DFT results

the gas-phase dissociation GeH2(PMe3) → GeH(PMe3) + H; B2GP-PLYP-D3(BJ)//ωB97X-D3(BJ) (remark: not checked against measurements); bond dissociation energy (BDE) at 0 K: 2.88 eV
vapor-phase elimination of atomic O from RhO₃ to give RhO₂; PBE0-D3(BJ)//ωB97X-D3(BJ) (remark: not checked against measurements; the double hybrid and the other functionals disagree); bond dissociation energy (BDE) at 0 K: 3.11 eV
the gas-phase dissociation SnCl3Br → SnCl2Br + Cl; PBE0-D3(BJ)//ωB97X-D3(BJ) (remark: not checked against measurements); bond dissociation energy (BDE) at 0 K: 3.45 eV
vapor-phase elimination of atomic O from CoOI₂ to give CoI₂; ωB97M-V//ωB97X-D3(BJ) (remark: not checked against measurements; a ground state's spin is unsure); bond dissociation energy (BDE) at 0 K: 1.62 eV
the gas-phase dissociation HfCl4(NH3) → HfCl3(NH3) + Cl; r²SCAN-D4//ωB97X-D3(BJ) (remark: not checked against measurements); bond dissociation energy (BDE) at 0 K: 5.18 eV
gas-phase dissociation Zr(NMe2)(OH) → Zr(OH) + NMe2; CCSD(T)//ωB97X-D3(BJ) (remark: not checked against measurements; a ground state's spin is unsure); bond dissociation energy (BDE) at 0 K: 3.73 eV
gas-phase dissociation HfH(NMe2)2 → Hf(NMe2)2 + H; B2GP-PLYP-D3(BJ)//ωB97X-D3(BJ) (remark: not checked against measurements); bond dissociation energy (BDE) at 0 K: 2.91 eV
vapor-phase elimination of atomic F from SiHFBr to give SiHBr; ωB97M-V//ωB97X-D3(BJ) (remark: not checked against measurements); bond dissociation energy (BDE) at 0 K: 4.95 eV